Computed values

Within HSE06+D3(BJ), hexagonal Nb3VS8 (#187) is found to have a total magnetic moment per atom of 0.3 μB/atom.

Within PET-MAD-S 1.6 (machine-learned potential), tetragonal Hg8Ge (#139) (same cell size and shape as Au8Ge) is found to have a bulk modulus B of 179 GPa.